First-principles data

1. 4-atom Ni nanocluster on the CH3-capped Si(111) surface, one CH3 per top Si atom, most stable structure that is 3D or stands on the surface: r²SCAN+rVV10 (remark: an atom lies within the surface; the lowest form lies wholly beneath the top layer) closest contact with a surface Si atom 2.25 Å, energy to detach the cluster from the support with its shape held frozen (positive if bound) 12.65 eV